DFT results

compound; system; theory; remark; result
a-SiN:H with 20 at.% H (Si44N62H26 model); one Ne atom, diffusion bottleneck in one simulation cell, ring of 9 Si + 9 N, center 1.67 Å from the nearest unperturbed host atom, closest contact d(Ne–H) = 2.04 Å; r²SCAN on r²SCAN+rVV10 geometries; "not checked against measurements; the glass is a bond-switching model"; "permeation barrier (highest point on the lowest-barrier path through the glass, relative to the free gas) 0.58 eV; diffusion energy barrier ΔE_diff (top of the easiest pathway through the glass, with the lowest-energy site as zero) 0.64 eV"
gaseous Cu(allyl); name: (allyl)copper; ωB97M-V//ωB97X-D3(BJ); -; "Cu 4s character of the excess-electron orbital in the rearranged anion 60 %; C 2p character of the excess-electron orbital in the rearranged anion 16 %; Cu 3d character of the excess-electron orbital in the rearranged anion 4 %; proportion of the rearranged anion's extra-electron orbital not accounted for by shells occupied in the isolated atoms 16 %; rms radius of the added electron's orbital after rearrangement of the anion 2.7 Å"
Cu2O(100) surface bearing 5.6 bridging OH groups per nm², representing the native oxide of copper; MoOF4 adsorbed, surface cell area 1.43 nm²; transition-state theory on optB88-vdW//r²SCAN+rVV10; "not checked against measurements; an electron probably moves on adsorption"; "E_a(molecular desorption, 250 °C) in the Arrhenius rate law 1.42 eV; log10(k_des/s⁻¹) for molecular desorption at 150 °C 0.2; log10(k_des/s⁻¹) for molecular desorption at 250 °C 3.4; log10(k_des/s⁻¹) for molecular desorption at 350 °C 5.6; log10(k_des/s⁻¹) for molecular desorption at 450 °C 7.2"
model SiOCH: methylated a-SiO2, 2.8 Si-CH3 nm⁻², 1.4 OH nm⁻²; "NH3 adsorbed on a full inhibitor layer of bis(dimethylamino)dimethylsilane (bound by SiMe2(NMe2)2 + H* → SiC4H12N* + C2H7N; 0.7 per nm²), surface cell area 1.45 nm²"; transition-state theory on optB88-vdW//r²SCAN+rVV10; "r2SCAN+rVV10 missed its lab check on layers' densities and losses; one patch of a glass that a learned potential made; the slab may have a lower form"; "E_a(molecular desorption, 250 °C) in the Arrhenius rate law 0.30 eV; log10(k_des/s⁻¹) for molecular desorption at 150 °C 10.4; log10(k_des/s⁻¹) for molecular desorption at 250 °C 11.1; log10(k_des/s⁻¹) for molecular desorption at 350 °C 11.6; log10(k_des/s⁻¹) for molecular desorption at 450 °C 11.9"
gas-phase EI fragmentation pathway HfH4 + e⁻ → HfH3 + H⁺ + 2e⁻; -; CCSD(T)//ωB97X-D3(BJ); not checked against measurements; reaction threshold energy from thermochemistry at 0 K 16.98 eV
a-InGaZnO (In:Ga:Zn = 10:1:1); "In atom (bonded to 4 O; to 5 O without the defect; 3.07 Å from the defect) at an O vacancy holding one H (charge +1; as H on metal; the missing O was bonded to 4 In; nearest metals In at 2.2 Å, In at 2.2 Å, In at 2.5 Å, In at 3.1 Å and Zn at 3.4 Å)"; DFT (r2SCAN); "such values missed their lab check, which had only other elements; a learned potential made the glass"; "¹¹⁵In NMR quadrupolar coupling parameter C_Q -340 MHz; electric field gradient asymmetry parameter 0.57"
a-InGaZnO (In:Ga:Zn = 1:3:2); O atom (bonded to 2 In and 1 Ga at 1.84 to 2.15 Å), quenched structure 2, no defects; HSE06 on r²SCAN geometries; "such values missed their lab check; a learned potential made the glass"; C_Q (e²qQ/h) of ¹⁷O 5.66 MHz
CH3N(C)CHCH adsorbed on Al/Co-terminated CoAl(110); -; rev-vdW-DF2; the program warned about an electronic state; "adsorbate net charge from Bader charge analysis -1.33 e; Δφ on adsorption at 0.91 nm² per adsorbate -1.15 eV; highest harmonic vibrational frequency of the adsorbate 3071 1/cm"